Simulation summary

an O vacancy in amorphous In-Ga-Zn oxide (In:Ga:Zn = 1:4:1)
functional: r2SCAN meta-GGA
remark: a learned potential made the glass; not checked against measurements; the RPA puts such levels lower in energy
standard deviation over samples of the transition level (+2/0, between each charge's most stable site): 0.19 eV

interstitial H in amorphous InGaZnO4 (cooled at 270 K/ps)
functional: DD-PBE0
remark: a learned potential made the glass; not checked against measurements
standard deviation over samples of the transition level (+1/-1, between each charge's most stable site, counting only the hydride at -1): 0.13 eV